Calculated properties

C14 Laves phase ThMn2 in P63/mmc
functional: r²SCAN
reflectance at 450 nm: 62 %
reflectance at 550 nm: 63 %
reflectance at 633 nm: 64 %
reflectance at 650 nm: 64 %

SrRu2GeP in I4mm
functional: r²SCAN
reflectance at 450 nm: 43 %
reflectance at 550 nm: 39 %
reflectance at 633 nm: 39 %
reflectance at 650 nm: 39 %

V8Ru in I4/mmm
functional: r²SCAN
reflectance at 450 nm: 55 %
reflectance at 550 nm: 59 %
reflectance at 633 nm: 60 %
reflectance at 650 nm: 60 %

YPd5Si in P4/mmm
functional: r²SCAN
reflectance at 450 nm: 56 %
reflectance at 550 nm: 57 %
reflectance at 633 nm: 53 %
reflectance at 650 nm: 53 %

La4PdPTe2 in P2/m
functional: r2SCAN+rVV10
reflectance at 450 nm: 30 %
reflectance at 550 nm: 34 %
reflectance at 633 nm: 26 %
reflectance at 650 nm: 25 %

YCu2Al2 in I4/mmm
functional: r²SCAN
reflectance at 450 nm: 50 %
reflectance at 550 nm: 48 %
reflectance at 633 nm: 54 %
reflectance at 650 nm: 56 %

Ti6C4As in Cmcm
functional: r²SCAN
reflectance at 450 nm: 47 %
reflectance at 550 nm: 47 %
reflectance at 633 nm: 47 %
reflectance at 650 nm: 48 %

Pt2NiSn in I4/mmm
functional: r²SCAN
reflectance at 450 nm: 50 %
reflectance at 550 nm: 58 %
reflectance at 633 nm: 59 %
reflectance at 650 nm: 59 %